First-principles data

formula & symmetry & theory & computed band gap [eV] \\
\hline
NbCuGe & Pnma & r2SCAN meta-GGA & 0.0 \\
Sr2PdIn2 & C2/m & r2SCAN meta-GGA & 0.0 \\